{"formula": "Ta2NbC3", "sg": "I4/mmm", "case": "(001) surface, 13.5 Å film", "xc": "DFT (PBE)", "surface energy σ [J m⁻²]": 1.40}
{"formula": "rhombohedral KO3Br(11-20) surface", "sg": "No. 160", "case": "12.1 Å thick film", "xc": "PBE+D3(BJ)", "calculated Eg [eV]": 4.13}
{"formula": "hexagonal BN", "sg": "No. 187", "case": "2D sheet, 1L", "xc": "SevenNet-0 (machine-learned potential)", "remark": "doubtful: it includes the strain energy of another functional's geometry", "E_f [eV atom⁻¹]": -1.33}
{"formula": "cubic SrF2(111) surface", "sg": "No. 225", "case": "10.2 Å thick film", "xc": "HSE06@PBE", "conduction band minimum below the vacuum level [eV]": 1.16}
{"formula": "In4N3P", "sg": "P-43m", "case": "Si substituting for P, 1 in 4", "xc": "DFT (PBEsol)", "energy of substitution [eV]": 2.35}
{"formula": "Hf3SiO8", "sg": "Immm", "xc": "DFT (PBEsol)", "cell volume per atom [Å³ per atom]": 11.3}
{"formula": "In2O2ClBr", "sg": "Pmm2", "case": "sheet, 1 layer", "xc": "GLLB-SC", "calculated Eg^dir [eV]": 4.210}
{"formula": "marcasite-type CrSb2(010) surface", "case": "6.9 Å thick film", "xc": "DFT (PBE)", "remark": "not the ground state", "average nearest-neighbor distance [Å]": 2.761, "vertical distance between the film's topmost and bottommost nuclei [Å]": 5.928, "closest atom–atom distance [Å]": 2.736}
{"formula": "rhombohedral InZnGaO4", "sg": "No. 160", "case": "oxygen-site phosphorus (next to 1 Ga and 3 In), sublattice concentration 1/16", "xc": "PBEsol+D3(BJ)", "remark": "doubtful: it includes the strain energy of another functional's geometry", "energy of substitution [eV]": 6.54}
{"formula": "orthorhombic WCu2S2Se2", "sg": "No. 42", "xc": "PBE+D3(BJ)", "remark": "without LO-TO splitting", "highest optical phonon frequency at Γ [cm-1]": 436}
{"formula": "HfVO4", "sg": "P-421m", "xc": "MACE-MPA-0 (machine-learned potential)", "lowest zone-centre optic mode frequency (negative when imaginary) [cm-1]": 83.04}
{"formula": "rhombohedral GaN", "sg": "No. 166", "xc": "DFT (PBEsol)", "calculated Eg [eV]": 0.75, "lab value": "GaN (P63mc): band gap = 3.5 eV (bulk)"}
{"formula": "rutile MoO2(001) surface", "sg": "No. 136", "case": "8.0 Å thick film", "xc": "DFT (PBE)", "remark": "doubtful: the cells may differ in a second way, such as a distortion that only some of them made, so their differences needn't come from the stated change", "average nearest-neighbor distance [Å]": 1.917, "closest atom–atom distance [Å]": 1.890}
{"formula": "tetragonal Ni2CoSi6(100) surface", "sg": "No. 139", "case": "5.7 Å thick film", "xc": "DFT (PBE)", "work function [eV]": 4.93}
{"formula": "rutile TiO2", "sg": "No. 136", "xc": "HSE06 hybrid DFT", "calculated Eg [eV]": 3.26, "lab value": "band gap = 3.0 eV (rutile, direct)"}
{"formula": "trigonal Si2CGe(11-20) surface", "sg": "No. 156", "case": "6.8 Å thick film", "xc": "r2SCAN meta-GGA", "conduction band minimum below the vacuum level [eV]": 4.37}